Simulation summary

Cu substituting for Ga near the a-SiO₂/a-InGaZnO₄ interface, 2.8 Å deep in a-InGaZnO₄, measured from interface 1 / TASK (remark: one site in one model; a metastable level in HSE06; the glass itself may hold the carrier; involves a charge at which the stack's own anions bond to each other) / +1/0 trap level above the valence band edge of amorphous InGaZnO₄: 0.06 eV